DFT results

## an NbOI2-type monolayer of TaOI2, relaxed from a polar start
DFT-LDA results
remark: the same calculation in r2SCAN+rVV10 missed its lab check; it has no polar well
δ_M along the M–O chain axis: 0.000 Å

## NbOI2-type monolayer of NbOFCl (F above, Cl below), geometry optimization started from a polar phase
r2SCAN meta-GGA results
remark: the same calculation in r2SCAN+rVV10 missed its lab check; another form is lower than the polar one
δ_M along the M–O chain axis: 0.103 Å

## monolayer of NbOI2-type TaOBrI (Br and I on alternate bridges, with the metals paired across Br), geometry optimization started from a polar phase
DFT-LDA results
remark: the same calculation in r2SCAN+rVV10 missed its lab check; it has no polar well
δ_M along the M–O chain axis: 0.000 Å